DFT results

Within HSE06 hybrid DFT, triclinic CoSnF6·6H2O [P-1, #2] is found to have a calculated smallest direct band-gap energy Eg,dir of 4.23 eV and a calculated energy gap including spin-orbit interaction of 4.16 eV. monoclinic MoCsP2O7 [P21/c, #14] was studied in HSE06 hybrid DFT, where its calculated smallest direct band-gap energy Eg,dir equals 4.11 eV. tetragonal Mn3O4 [I41/a, #88] was studied in HSE06 hybrid DFT, where its calculated smallest direct band-gap energy Eg,dir equals 2.99 eV. Within HSE06 hybrid DFT, CsK2Mg3H9 [R-3m] is found to have a calculated smallest direct band-gap energy Eg,dir of 4.19 eV and a calculated energy gap including spin-orbit interaction of 3.68 eV. Within HSE06 hybrid DFT, EuGdAuTe3 [P21/m] is found to have a calculated smallest direct band-gap energy Eg,dir of 0.55 eV. Within HSE06 hybrid DFT, monoclinic UNaS3 [P21/m, #11] is found to have a calculated smallest direct band-gap energy Eg,dir of 2.14 eV. triclinic C10H8N2O4Zn [P-1, #2] was studied in HSE06 hybrid DFT, where its calculated smallest direct band-gap energy Eg,dir equals 3.87 eV and its calculated energy gap including spin-orbit interaction equals 3.87 eV. Within HSE06 hybrid DFT, monoclinic Np2ScK3Te6 [C2/m, #12] is found to have a calculated smallest direct band-gap energy Eg,dir of 1.75 eV. Within GW (G0W0 from r2SCAN), rhombohedral CrAl3Zn2O8 [R-3m, #166] is found to have a calculated smallest direct band-gap energy Eg,dir of 5.25 eV, a calculated energy gap including spin-orbit interaction of 5.10 eV, a VBM quasiparticle weight Z of 0.74 and a Z(CBM) of 0.84. TaWO5 [C2/c] was studied in HSE06 hybrid DFT, where its calculated smallest direct band-gap energy Eg,dir equals 1.60 eV. monoclinic Mg2Fr2Te3 [C2/m, #12] was studied in HSE06 hybrid DFT, where its calculated smallest direct band-gap energy Eg,dir equals 2.33 eV, its calculated energy gap including spin-orbit interaction equals 2.17 eV and its calculated min. direct gap (incl. SOC) equals 2.20 eV. triclinic VK2Se3 [P-1, #2] was studied in HSE06 hybrid DFT, where its calculated smallest direct band-gap energy Eg,dir equals 2.19 eV. triclinic C16H14O4 [P-1, #2] was studied in HSE06 hybrid DFT, where its calculated smallest direct band-gap energy Eg,dir equals 2.78 eV and its calculated energy gap including spin-orbit interaction equals 2.78 eV. monoclinic Mn2OF2 [C2/c, #15] was studied in r2SCAN+U, where its calculated smallest direct band-gap energy Eg,dir equals 2.48 eV. Within HSE06 hybrid DFT, triclinic Pb3FeF9·H2O [P-1, #2] is found to have a calculated smallest direct band-gap energy Eg,dir of 4.15 eV and a calculated energy gap including spin-orbit interaction of 4.08 eV. Within HSE06 hybrid DFT, Ca3C3Se [Cmmm] is found to have a calculated smallest direct band-gap energy Eg,dir of 1.10 eV and a calculated energy gap including spin-orbit interaction of 1.01 eV.